- hydroxylated α-Al2O3(0001), with 15.3 bridging OH per nm², C atom (in C2H6AlO; bonded to 3 H and C) of the adsorbed product of the step O-AlEt2* + H2O → O-AlEt(OH)* + C2H6 (earlier: AlEt3 monomer binds at O-H and loses Et as C2H6), coverage 0.73 per nm²: HSE06 ΔSCF on r2SCAN+rVV10 geometries (remark: not checked against measurements; the product may have lower forms) core-level C 1s binding-energy shift (relative to C bonded to 3 H and C in gaseous AlEt3) -1.41 eV
- electron-impact ion-pair formation from gas-phase GeH$_2$(SiH$_3$) giving rearranged GeH(SiH$_3$)⁺ and H⁻: CCSD(T)//ωB97X-D3(BJ) (remark: not checked against measurements) thermochemical threshold energy at 0 K 9.93 eV
- Hf(OEt)4 adsorbed on Ru(0001), with a quarter layer of O in hcp hollows (2×2), not dissociated, surface concentration 0.57E14 cm-2: vdW-DF2 (remark: not checked against measurements; counts from the monomer, though the vapour can be largely dimers) adsorption energy (negative if bound) -2.01 eV
- polar orthorhombic (Pca21) ZrO2 with Sn on 6.25% of the cation sites and uncompensated vacancies on 1.56% of the O sites, stress-free, one quasi-random Zr30Sn2O63 cell, single domain, axis 1 the long one and 3 along the polarization as counted from fluorite: DFT (r2SCAN) (remark: not checked against measurements) elastic constant C11 309 GPa, elastic constant C22 358 GPa, elastic constant C33 357 GPa, elastic constant C23 116 GPa, elastic constant C13 82 GPa, elastic constant C12 113 GPa
- a free-standing (011) film of 4 cation layers cut from polar orthorhombic (Pca21) HfO2, polar axis c, bare: one-shot HSE06 on r2SCAN+rVV10 orbitals and geometries (remark: not checked against measurements; it may have no barrier to the lower form; only metastable; the k-mesh can miss a band edge) electron affinity (from the bulk band edge, polarization's positive face) 0.78 eV, electron affinity (from the bulk band edge, polarization's negative face) 1.46 eV
- amorphous TiO2 with 4.1 OH per nm², reaction O-[C6H11]* + Ru(EtCp)2 → O-Ru(EtCp)* + [C6H11]EtCp (Ru(EtCp)2 = bis(ethylcyclopentadienyl)ruthenium) at a full inhibitor layer of 3-hexyne (bound by hexyne + H* → C6H11*; 2.7 per nm²), 1.46 nm² cell, gas at 10 Pa: transition-state theory on optB88-vdW//r2SCAN+rVV10 (remark: not checked against measurements; a higher saddle may lie on the way; an unconfirmed saddle; one patch of a glass that a learned potential made; the separated products may be too high; with estimated vibrations) log10 of the net rate per site in s⁻¹, ignoring competing reactions (150 °C) -26.6, log10 of the net rate per site in s⁻¹, ignoring competing reactions (250 °C) -21.8, log10 of the net rate per site in s⁻¹, ignoring competing reactions (350 °C) -18.6
- F_O in low-density a-InGaZnO$_4$ (5.53 g/cm³), charge -1, as a fluoride ion, with two electrons trapped near it, with F bonded to Ga at 1.91 Å, Zn at 2.08 Å, In at 2.21 Å: DFT (r2SCAN) (remark: a learned potential made the glass) highest harmonic wavenumber of the defect's atoms, with the host held 442 cm-1, Bader charge of that F -0.81 e
- initially bare W(110), after adsorbing 3.5 F per nm², removal of one surface atom as W(g), 0.85 nm² cell: r2SCAN+rVV10 (remark: not checked against measurements; an upper bound) removal energy (at the easiest site found, with any ligands taken from the surface) 9.27 eV
- bare Rh(111), N atom (bonded to 3 C, and to Rh of the surface) of intact adsorbed NMe3, coverage 1.01 per nm²: PBEsol ΔSCF on r2SCAN+rVV10 geometries (remark: its lab check passed, but had no case like this) core-level N 1s binding energy (from the Fermi level, calibrated to one measured line) 400.17 eV
- non-crystalline In–Ga–Zn oxide with [In]:[Ga]:[Zn] = 2:1:1, Ga atom (bonded to 4 O; 3.02 Å from the defect) at an O vacancy holding one H (charge -1; as H on metal; the missing O was bonded to 1 In, 1 Ga and 1 Zn; nearest metals Zn at 1.9 Å, In at 2.2 Å, Ga at 2.4 Å, Ga at 3.0 Å and Ga at 3.4 Å): DFT (r2SCAN) (remark: such values missed their lab check; a learned potential made the glass; metals trap two of the electrons, and in HSE06 such forms are almost never as stable as charge +1; includes a lasting rearrangement of the glass) quadrupole coupling C_Q of ⁷¹Ga 24.7 MHz, field-gradient asymmetry η 0.66
- gaseous TaH2F3, name: trifluorodihydridotantalum: ωB97X-D3(BJ) Ta-H distance (center to ligand) 1.750 Å, shortest Ta-F distance (center to ligand) 1.853 Å, longest Ta-F distance (center to ligand) 1.871 Å, smallest F-Ta-F angle 98 degrees, largest F-Ta-F angle 164 degrees, smallest F-Ta-H angle 86 degrees
- aqueous cleavage of the Si-O bond of SiH2(SiH3)-OH (a cluster model of silicon) by HF with H3O⁺, extra explicit H2O: 3, etchant: 1 mol/L, preassociated, mechanism: associative: ωB97M-V/SMD//B3LYP-D4 (remark: this method missed its lab check; no saddle was found, so a constrained structure stands in for it) Gibbs energy of the second transition state relative to the separated reactants (Si-O breaks, 25 °C) 12.0 kJ/mol
- CoSi$_2$(111) (bare, Si-Co-Si termination), surface Co atom (bonded to 7 Si, and to Si of the adsorbate; 0.5 Å below the adsorbate-free surface's top heavy atom) beside intact adsorbed SiF2, adsorbed at a surface density of 0.91 × 10¹⁴ per cm²: PBEsol ΔSCF on r2SCAN+rVV10 geometries (remark: its lab check passed, but had no case like this) core-level Co 2p3/2 binding-energy shift (relative to the substrate's own line) 0.02 eV
- HF$_2$⁻ attack on SiF$_3$-H in water leading to Si–H cleavage, 1 M etchant, 3 more waters treated explicitly, associative channel, distinct from the lowest-lying path found: PBE0-D3(BJ)/SMD//B3LYP-D4 (remark: this method missed its lab check; rough, as a constrained structure stands in for a saddle) Gibbs energy barrier at 25 °C (largest rise from the reactants or any minimum reached first) 32.4 kJ/mol
- acetylacetone (enol) adsorbed on Si(100)-(2×1), with one Cl on each dimer atom, not dissociated, surface concentration 0.85E14 cm-2: r2SCAN+rVV10 net Bader charge on the adsorbate 0.01 e, vacuum level shift on adsorption -0.15 eV
- a-Al$_2$O$_3$/β-Ga$_2$O$_3$(-201), model's 4 O atoms bonded to three Al and one Ga in the amorphous Al2O3 in a stack: PBEsol on HSE06 geometries (remark: atoms' shifts narrowly missed their lab check; one small model of the interface; the glass has partly ordered; includes this model's interface dipole) mean initial-state O 1s binding-energy shift (relative to the mean line inside the β-Ga2O3) -0.22 eV, lowest initial-state O 1s binding-energy shift (relative to the mean line inside the β-Ga2O3) -0.48 eV, highest initial-state O 1s binding-energy shift (relative to the mean line inside the β-Ga2O3) -0.05 eV
- Ti(NH$_2$)I$_3$* → Ti(HI)(NH)I$_2$* on N/Ti-terminated TiN(100): RPBE//rev-vdW-DF2 activation barrier from the adsorbed reactant 2.44 eV
- pristine GaN (10-10) facet, Hf atom (in Cl3Hf; bonded to 3 Cl, and to 2 N and Ga of the surface) of the adsorbed product of the step HfCl4 → HfCl3* + Cl*, adsorbed at a surface density of 1.01 × 10¹⁴ per cm²: r2SCAN on r2SCAN+rVV10 geometries (remark: the product may have lower forms; less sure, as electrons probably drifted into a level that the hole pulls down) Bader charge of Hf (with the core hole, counting its charge) 2.33 e, adsorbate's gain of Bader electrons with the core hole (which overstates the charge transfer) 0.58
- B interstitial at the Σ3 (111)[1-10] symmetric tilt grain boundary in CsCl-type RhAl, lowest-energy interstitial site, one solute atom per 0.61 nm²: DFT (r2SCAN) (remark: not checked against measurements) segregation energy from an interstitial site in bulk RhAl (negative if bound) -3.38 eV
- hydroxylated (101) face of α-cristobalite SiO$_2$ with 4.9 OH nm⁻² present as single silanols, band of the antisymmetric Mo-Cl stretch of Cl bonded to Mo (one mode per cell) at the reacting site after the step O-MoCl4* + H2O + H2O → O-MoCl3(OH)* + HCl + H2O (earlier: MoCl5 binds at O-H and loses Cl as HCl), computational cell 1.6 nm² in area: rev-vdW-DF2 (remark: such values missed their lab check in r2SCAN+rVV10; the product may have lower forms; less sure, as it couples to atoms that were held) harmonic wavenumber 363 cm-1
- 3C-SiC [F-43m, cubic], Cu substitutional on Si (Cu$_{\mathrm{Si}}$): DD-RSH-CAM (remark: less sure for a partly filled d or f shell; this method missed its lab check) transition level above valence band (+1/0) 0.29 eV, transition level below conduction band (+1/0) 2.16 eV, transition level above valence band (0/-1) 1.31 eV, transition level below conduction band (0/-1) 1.14 eV, transition level above valence band (-1/-2) 1.79 eV, transition level below conduction band (-1/-2) 0.65 eV
- monoclinic ZrO$_2$ [P2$_1$/c, monoclinic], N substitutional on O (N$_{\mathrm{O}}$), +2 charge state, spin-1/2, at the O site with 3 Zr neighbors at an average distance of 2.09 Å, near-C1 symmetry: hybrid DFT (HSE06) net spin on all the N atoms 0.78 electrons, net spin on all the O atoms 0.22 electrons, net spin on all the Zr atoms 0.01 electrons
- bare Pt(111) slab, reaction Hf(NMe2)4 → C8H23HfN4* + H* (by C-H scission; Hf(NMe2)4 = tetrakis(dimethylamido)hafnium), 1.07 nm² of surface per supercell: r2SCAN+rVV10 (remark: its electronic state is in doubt) C-H distance at the transition state (a bond that the reaction breaks) 1.72 Å, lower bound on the transition state's imaginary frequency 552 cm-1, zero-point correction to the transition-state energy (relative to the separated reactants) -0.07 eV
- bare Cu(111), reaction [C4H9S]* + HfCp(NMe2)3 → NMe2* + [C4H9S]Hf(C5H5)(NMe2)2* (HfCp(NMe2)3 = (cyclopentadienyl)tris(dimethylamido)hafnium) at a full inhibitor layer of diethyl sulfide (bound by Et2S → C4H9S* + ½ H2; 2.7 per nm²), less one molecule per cell,, 1.48 nm² cell, gas at 10 Pa: transition-state theory on r2SCAN+rVV10 (remark: not checked against measurements; an unconfirmed saddle; the product can fall back, so it assumes a further step that takes 1 s; with estimated vibrations) log10 of the net rate per site in s⁻¹, ignoring competing reactions (150 °C) -18.2, log10 of the net rate per site in s⁻¹, ignoring competing reactions (250 °C) -17.7, log10 of the net rate per site in s⁻¹, ignoring competing reactions (350 °C) -17.3
- ferroelectric LiNbO$_3$ [R3c, rhombohedral], Si substitutional on Li (Si$_{\mathrm{Li}}$), at the chemical-potential limit giving the lowest formation energy, Δμ(Si) = -1.95 eV, Δμ(Li) = -2.02 eV (elemental references): r2SCAN with HSE06 band edges + a polaron self-interaction correction (remark: not checked against measurements) formation energy with Fermi level at valence band top (charge +2) -6.12 eV
- molybdenite (MoS$_2$) [P6$_3$/mmc, hexagonal], Cl substitutional on S (Cl$_{\mathrm{S}}$), 2H stacking, cell parameters taken from experiment, defect charge +1: DFT (r2SCAN) Bader charge of Mo (mean over 3 atoms 2.5 Å from the defect's centre) 1.25 e, Bader charge of S (one atom 3.1 Å from the defect's centre) -0.62 e, Bader charge of S (mean over 6 atoms 3.2 Å from the defect's centre) -0.61 e, Bader charge of S (mean over 3 atoms 3.5 Å from the defect's centre) -0.63 e, Bader charge of Mo (mean over 2 atoms 4.0 Å from the defect's centre) 1.25 e, Bader charge of S (mean over 4 atoms 4.5 Å from the defect's centre) -0.60 e
- La + Hf system (two neutral atoms in free space), lowest-energy electronic state found: scalar-relativistic r2SCAN highest occupied orbital energy (0.9 Å apart) -3.57 eV, highest occupied orbital energy (1 Å apart) -3.31 eV, highest occupied orbital energy (1.1 Å apart) -3.26 eV, highest occupied orbital energy (1.2 Å apart) -4.02 eV, highest occupied orbital energy (1.3 Å apart) -3.80 eV, highest occupied orbital energy (1.4 Å apart) -3.23 eV
- AlB2-type LuB$_2$, at the r2SCAN equilibrium geometry: r2SCAN + SOC + Boltzmann transport with a constant mean free path (remark: the same calculation in r2SCAN missed its lab check) apparent carrier density from the size of the mean Hall coefficient at 295 K 81.6 ×10²² cm⁻³, Hall mobility at 295 K per nm of mean free path 0.0702 cm²/(V s)
- shorted FeCAP made of (001)-oriented Pca21 ZrO$_2$ and (0001)-oriented, nitrogen-terminated WN electrodes, 8-cation-layer monodomain film, abrupt interfaces, NiAs-type WN electrodes strained to match, cubic fluorite as the polarization reference: r2SCAN+rVV10 (remark: not checked against measurements; the electrode is strained by up to 6.8%; an electrode reconstructed) out-of-plane electric field in the film (negative if it opposes the polarization) 9.4 MV/cm
- amorphous Si$_3$N$_4$ surface with 4.3 NH$_2$ nm⁻² and 4.3 NH nm⁻², reaction N-[C4H8O]* + RuCp2 → N-Ru(C5H5)* + [C4H8O]C5H5* (RuCp2 = bis(cyclopentadienyl)ruthenium) at a full inhibitor layer of butanal (bound by butanal → C4H8O*; 0.9 per nm²), surface cell area 1.16 nm², p = 10 Pa: transition-state theory on rev-vdW-DF2//r2SCAN+rVV10 (remark: not checked against measurements; a higher saddle may lie on the way; from a constrained structure, not a true saddle; its edge-sharing tetrahedra may be unusually reactive; one patch of a glass that a learned potential made; the slab has a lower form; with estimated vibrations) log10 of the rate constant of the reaction from the adsorbed state in s⁻¹ (250 °C) -23.5
- the gas-phase silylation Co(CH2CHCH2)(CO)3 + SiH2Cl2 → Co(SiHCl2)(CO)3 + CH3CHCH2: transition-state theory with Eckart tunneling on ωB97M-V//ωB97X-D3(BJ) (remark: not checked against measurements; part of the path wasn't followed, so the barrier may be higher) log10 of the reaction probability per collision (100 °C, high-pressure limit) -15.5, log10 of the reaction probability per collision (200 °C, high-pressure limit) -13.5, log10 of the reaction probability per collision (300 °C, high-pressure limit) -12.1, log10 of the reaction probability per collision (400 °C, high-pressure limit) -11.1
- surface dissociation AlH(N(CH$_3$)$_3$)* → AlH* + N(CH$_3$)$_3$* on IrAl(110) with Al/Ir termination: harmonic transition-state theory on rev-vdW-DF2 (remark: this method missed its lab check on barriers; the saddle has no imaginary mode on a rigid slab) log10 of the backward rate constant in s⁻¹ (300 °C, per site at unit coverages) 7.4